Calculated properties

With DFT (r2SCAN), we obtain for the (010) surface of MgPd2Sn2 (space group Pmmn) a r2SCAN molecular adsorption energy of CO2 of -1.22 eV.
With DFT (r2SCAN), we obtain for a (114)-oriented CuGa3As2Te2 surface (space group P-4m2) a r2SCAN molecular adsorption energy of CO2 of -0.20 eV.
Calculations on a (110)-oriented chalcopyrite MgSnAs2 surface with DFT (r2SCAN) yield a r2SCAN molecular adsorption energy of CO2 of -0.45 eV.
Calculations on a (001)-oriented Ti6InBi surface (space group Amm2) with DFT (r2SCAN) yield a r2SCAN molecular adsorption energy of CO2 of -3.01 eV.